Computed values

Ni2Al3 (P-3m1), Cd migration by the vacancy mechanism, on Al's site, paired with a vacancy of Al by r²SCAN → q_Bader(Cd) at the transition state -0.18 e, magnetic moment of Cd at the transition state 0 μB, relaxation volume ΔV_rel at the transition state 3.7 Å3, shortest Cd–Ni separation in the transition-state geometry 2.51 Å, shortest Cd–Al separation in the transition-state geometry 2.73 Å
AlOs (Pm-3m), Cd_Al defect by r²SCAN → QTAIM atomic charge q(Cd) 0.32 e, μ(Cd) 0 μB, relaxation volume ΔV_rel 6.1 Å3, minimum Cd-Os distance 2.66 Å, minimum Cd-Al distance 3.00 Å